GaAl3Ge4Se4 (Pm, no. 6) | rVV10 | calculated band gap 0.21 eV
LiMnI4 (P2/m) | HSE06 | calculated band gap 0.00 eV
Ti3C (Pnma, no. 62) | HSE06 | calculated band gap 0.00 eV
orthorhombic potassium aluminate, ε_biax = -0.8% in the (001) plane | DD-r2SCANH | calculated band gap 8.26 eV
Al2Ga2PAs3 (P3m1, no. 156), +2% strain along the [0001] axis, no transverse cell relaxation | LC-ωPBE | calculated band gap 6.10 eV
OsMoKO6 (P312, no. 149) | HSE06 | calculated band gap 1.27 eV
TaHfAlO6 (P4_2nm, no. 102), at the lattice parameters of AlGeTaO6 | GW (G0W0 from r2SCAN) | calculated band gap 4.76 eV
Ba3CaRu2O9 (P-3m1) | PBEsol | calculated band gap 0.00 eV
MgBa2SeO6 (Fm-3m, no. 225) | sX-LDA | calculated band gap 2.51 eV
Ga7AsSb6 (I-4m2) | HSE06 | calculated band gap 0.68 eV
bixbyite In2O3 (Ia-3), +1.5% biaxial strain in the (111) plane, other dimensions held | PBEsol | calculated band gap 0.91 eV; vs expt.: unstrained In2O3 (Ia-3): optical gap = 3.7 eV
Ta2Ba4O9 (P6_3/m, no. 176), +2.4% strain along the [1-100] axis, no transverse cell relaxation | HSE06 | calculated band gap 5.50 eV
Cd2SeTe (P3m1, no. 156) | r2SCAN50 | calculated band gap 3.28 eV
Mn2CaSb2 (P-3m1, no. 164) | HSE06 (remark: not the ground state) | calculated band gap 0.00 eV
Al4CoIr5 (P4/mmm, no. 123), +1% (001) biaxial strain, out-of-plane dimension fixed | PBEsol | calculated band gap 0.00 eV
Pd2La3Ge2 (Immm, no. 71) | HSE06 | calculated band gap 0.00 eV
WV2Si6 (C222, no. 21) | PBEsol | calculated band gap 0.00 eV
PtCuRuTa (Pmmm, no. 47) | rSCAN | calculated band gap 0.00 eV
Ag5Sc (C2/m, no. 12), ε_biax = -1% in the (010) plane | HSEsol | calculated band gap 0.00 eV
AlZnTi (P6_3/mmc, no. 194) | r²SCAN | calculated band gap 0.00 eV
LuCaNaH6 (P-6, no. 174), ε_biax = -0.8% in the (11-20) plane | HSE06 | calculated band gap 4.24 eV
Ge2C3 (C2/m, no. 12) | mBJ | calculated band gap 1.07 eV
trititanium aluminide (P6_3/mmc, no. 194), ε_biax = +2.4% in the (10-10) plane | HISS | calculated band gap 0.00 eV; vs expt.: unstrained Ti3Al (P63/mmc): band gap = 0 eV (metallic, no gap)
Sc2Ru3Co (R-3m), -1% uniaxial strain along [0001] | HSE06 | calculated band gap 0.00 eV
chalcopyrite CdGeAs2 (I-42d), -1.2% biaxial strain in the (100) plane | HSE06 | calculated band gap 0.51 eV; vs expt.: unstrained CdGeAs2 (I-42d): band gap = 0.53 eV (0 K)
CrCdKBr6 (P312, no. 149), ε_biax = -1% in the (0001) plane | HSE06 | calculated band gap 3.20 eV
In3Al3Ga4P4Sb6 (Cm, no. 8), pressurized to 6 GPa | HSE06 | calculated band gap 0.85 eV
SnPt4Zr4GeSi2 (Pm, no. 6), +2.4% strain along the [001] axis, no transverse cell relaxation | GW (G0W0 from r2SCAN) | calculated band gap 1.45 eV
HfAg2S2Se (C2/m, no. 12), uniaxial strain ∥ [010]: +2% | mTASK | calculated band gap 2.02 eV
C8O4Se2 (Pnnm, no. 58), pressurized to 1 GPa | revM11 | calculated band gap 7.05 eV
Ge3SeTe2 (Pmmn), +2% biaxial strain in the (100) plane | HLE17 | calculated band gap 0.79 eV
cubic perovskite BaNbO3 (Pm-3m), +1% biaxial strain in the (111) plane | WC | calculated band gap 0.00 eV